Calculated properties

crystal  space group  functional  result
PaRb<sub>2</sub>CsCl<sub>8</sub>  P2/m  r2SCAN+rVV10  Pa–Cl nearest-neighbor distance 2.55 Å; Rb–Cl nearest-neighbor distance 3.08 Å; Cs–Cl nearest-neighbor distance 3.44 Å
ZrCuKTe<sub>2</sub>Se  Cmcm  r2SCAN+rVV10  Cu–Se nearest-neighbor distance 2.45 Å; Cu–Te nearest-neighbor distance 2.57 Å; Zr–Se nearest-neighbor distance 2.76 Å; K–Se nearest-neighbor distance 3.33 Å
Sr5Al2Si2N8  Pbcn  r²SCAN  Si–N nearest-neighbor distance 1.70 Å; Al–N nearest-neighbor distance 1.89 Å; Sr–N nearest-neighbor distance 2.52 Å
CsRb2PaO4  C2/m  r²SCAN  Pa–O nearest-neighbor distance 2.05 Å; Rb–O nearest-neighbor distance 2.75 Å; Cs–O nearest-neighbor distance 3.01 Å